TeSeO4 [Ima2] ((100) plane strained biaxially by -4.5%) was studied in PBEsol, where its orientationally averaged effective hole mass (harmonic average) equals 1.150 m_0, its energy difference ΔE with respect to the unstrained lattice equals 15.83 meV per atom and its average in-plane normal stress (+ tensile, − compressive) equals -3.852 GPa.
Within LDA, Au2PbGeO4 [I222] is found to have an orientationally averaged effective hole mass (harmonic average) of 0.607 m_0.
C12H8AgN5O3 [C2] was studied in r2SCAN+rVV10, where its orientationally averaged effective hole mass (harmonic average) equals 3.870 m_0.
A-type La2O3 (+1.2% shear deformation between [0001] and [1-100]) was studied in PBEsol (remark: doubtful), where its orientationally averaged effective hole mass (harmonic average) equals 1.534 m_0.
Cs4KCuO2Se [P4/mmm] was studied in HSE06 (remark: doubtful), where its orientationally averaged effective hole mass (harmonic average) equals 1.868 m_0.
Within vdW-DF-C09, Li2Ba2AsBi [Ama2] is found to have an orientationally averaged effective hole mass (harmonic average) of 0.201 m_0.
MgCdSSe [R3m] was studied in vdW-DF-C09, where its orientationally averaged effective hole mass (harmonic average) equals 0.421 m_0.
Ga3InAlN5 [R3m] was studied in LDA (remark: doubtful), where its orientationally averaged effective hole mass (harmonic average) equals 0.688 m_0.